DFT results

Crystal, Space group, Theory, Remark, Theoretical bandgap [eV]
Y5NiAu4, P4/mmm, DFT (r2SCAN), -, 0.00
monoclinic RbLaPd2H6 (rubidium lanthanum palladium hydride), "C2/c, No. 15", hybrid DFT (HSE06), -, 1.49
tetragonal Ge3O4, "P42/mbc, No. 135", GW (G₀W₀@r2SCAN), -, 3.93
orthorhombic RbCeCoF6 (rubidium cerium cobalt fluoride), "Imma, No. 74", hybrid DFT (HSE06), -, 4.39
Ba3Cu2Sn7, Cmmm, DFT (r2SCAN), -, 0.00
monoclinic MgHgTe2 (magnesium mercury telluride), "C2/c, No. 15", r2SCAN+rVV10, -, 1.54
trigonal F6Li2Zr, -, DFT (r2SCAN), -, 7.50
hexagonal Cs2AcF6 (cesium actinium fluoride), "P-62m, No. 189", hybrid DFT (HSE06), -, 0.00
monoclinic Na3Sb2ScTe6, "C2/m, No. 12", hybrid DFT (HSE06), -, 1.58
monoclinic C3H6N10O, "P21/c, No. 14", r2SCAN+rVV10, -, 1.09
C16H10BrNO4, P-1, hybrid DFT (HSE06), -, 2.73
tetragonal YMnGe (yttrium manganese germanide), "P4/nmm, No. 129", DFT (r2SCAN), -, 0.00
monoclinic Cs3Sc2PuS6 (cesium scandium plutonium sulfide), "C2/m, No. 12", r2SCAN+rVV10, -, 0.86
RbAuH2F8, C2/m, r2SCAN+rVV10, -, 2.70
monoclinic Sr2ScTaO6 (strontium scandium tantalum oxide), "C2/m, No. 12", hybrid DFT (HSE06), -, 5.01
tetragonal Sr2ScPt4Zn3 intermetallic, "P-4m2, No. 115", DFT (r2SCAN), -, 0.00
triclinic BaCeO6SrZr, "P-1, No. 2", DFT (r2SCAN), -, 2.63
Ti3TaRh4, Pmma, DFT (r2SCAN), -, 0.00
hexagonal Dy3NiAlS7 (dysprosium nickel aluminum sulfide), "P63, No. 173", hybrid DFT (HSE06), 4f levels left out, 2.89
monoclinic CsAgOsCl6 (cesium silver osmium chloride), "C2, No. 5", hybrid DFT (HSE06), -, 1.58
rhombohedral GaO7RbSe2, "R-3m, No. 166", hybrid DFT (HSE06), -, 4.46
Sr2InReO6, P21/c, hybrid DFT (HSE06), -, 1.31
hexagonal CaCdHP, "P63mc, No. 186", DFT (r2SCAN), -, 1.47
monoclinic K3Ca2MoO6 (potassium calcium molybdenum oxide), "C2/m, No. 12", hybrid DFT (HSE06), -, 2.02